substrate-free film of 10 cation layers cut parallel to (001) from crystalline SnO2 of the α-PbO2 structure type (Pbcn), indexed on a 4.7 × 5.7 × 5.2 Å cell, bare by r2SCAN+rVV10 (remark: this method missed its lab check) → interlayer relaxation between cation layers 1 and 2 relative to the bulk (numbered from the surface, averaged over both faces) 0.4 %, interlayer relaxation between cation layers 2 and 3 relative to the bulk (numbered from the surface, averaged over both faces) 1.6 %, interlayer relaxation between cation layers 3 and 4 relative to the bulk (numbered from the surface, averaged over both faces) -0.2 %, interlayer relaxation between cation layers 4 and 5 relative to the bulk (numbered from the surface, averaged over both faces) 0.2 %, interlayer relaxation between cation layers 5 and 6 relative to the bulk (numbered from the surface, averaged over both faces) 0.1 %
isolated slab with 8 metal-atom layers built from bulk ferroelectric Pca21 HfO2 in the (110) orientation, polar axis c, with 3 × (O replaced by NH) on each face per 36 Å² cell by r2SCAN+rVV10 (remark: not checked against measurements) → interlayer relaxation between cation layers 1 and 2 relative to the bulk (numbered from the surface, averaged over both faces) -6.0 %, interlayer relaxation between cation layers 2 and 3 relative to the bulk (numbered from the surface, averaged over both faces) -0.7 %, interlayer relaxation between cation layers 3 and 4 relative to the bulk (numbered from the surface, averaged over both faces) 1.8 %, interlayer relaxation between cation layers 4 and 5 relative to the bulk (numbered from the surface, averaged over both faces) -0.7 %
isolated slab with 5 metal-atom layers built from bulk ferroelectric Pca21 ZrO2 in the (111) orientation, polar axis c, with 1 HF taken up on each face per 46 Å² cell by r2SCAN+rVV10 (remark: not checked against measurements; it may have no barrier to the lower form; only metastable) → deviation of the cation interplanar spacing d_1,2 from its bulk value (planes indexed from the surface with positive polarization charge) -1.5 %, deviation of the cation interplanar spacing d_4,5 from its bulk value (planes indexed from the surface with positive polarization charge) 0.2 %